Computed values

Ag$_2$GaBO$_4$(100) slab [I-4, tetragonal], t$_{film}$ = 7.3 Å | HSE03 | calculated band gap E$_g$ 2.12 eV
Hf$_3$Zn$_3$N [Fd-3m, cubic], S on the N site, site fraction 1/4 | HSE06 | density of states within about 0.4 eV of the Fermi energy 0.468 states/eV per atom
Y4Mg6SiGe3 [P1] | SevenNet-l3i5 (machine-learned potential) | E$_{mix}$ (ref. Y$_2$Mg$_3$Si$_2$ and Y$_2$Mg$_3$Ge$_2$, both C2/m) -1.254 meV per atom
TaWCo4 [P-3m1], (10-10) surface, 8.1 Å film | AM05 (remark: doubtful: it includes the strain energy of another functional's geometry) | surface energy 3.46 J/m2
Zr2TiTe6, neutral Zr-on-Te antisite (next to 2 Ti and 1 Zr) in a sheet, 27-atom cell | r2SCAN+SOC | density of states within about 0.4 eV of the Fermi energy 0.535 states/eV per atom
Y$_3$Sc$_2$InN$_6$ [C2/m, monoclinic] | PET-OMat-S (machine-learned potential) | V/N 13.5 Å^3/atom
Sc2GeN [P63/mmc] | PBEsol | density of states within about 0.2 eV of the Fermi energy 0.297 states/eV per atom | G$_{VRH}$ 90.06 GPa | Hill-averaged Young's modulus 219.7 GPa | single-crystal elastic constant C11 242.8 GPa | single-crystal elastic constant C12 69.36 GPa | single-crystal elastic constant C13 73.75 GPa
CdHgS2 [Pna21], (100) surface, 14.3 Å film | r2SCAN | surface energy 0.31 J/m2
SrPo [Fm-3m], (001) surface, 6.8 Å film | HISS+SOC | electron affinity χ 2.27 eV
MnV2O4 [I41/amd], Ti substituting for V, 1 in 8 | HSE12s (remark: not the ground state) | total spin magnetic moment of the cell 35 Bohr magnetons | maximum atom-resolved spin moment 4.319 Bohr magnetons
Au$_7$Ag$_2$ [P-31m, trigonal] | SevenNet-l3i5 (machine-learned potential) (remark: without LO-TO splitting) | highest phonon wavenumber at q = 0 (without LO–TO splitting) 127 cm^-1
Y$_2$HfRh$_2$ [P4/mbm, tetragonal], neutral Hf vacancy, supercell of 30 atoms | AM05 | density of states within about 0.4 eV of the Fermi energy 0.741 states/eV per atom
LaYO$_3$(10-11) slab [R-3, rhombohedral], t$_{film}$ = 9.8 Å | HSE06 | ionization potential (IP) 4.89 eV
Ag$_2$CuAl$_4$ [Imm2, orthorhombic] | PBEsol | elastic-constant Debye temperature T$_D$ 304.8 K
K2NiF4-type Sr$_2$RuO$_4$ | BEEF-vdW | density of states within about 0.4 eV of the Fermi energy 0.489 states/eV per atom
Y$_2$PtSi(001) slab [P2$_1$/m, monoclinic], t$_{film}$ = 14.6 Å | HSEsol+SOC | vacuum work function 2.32 eV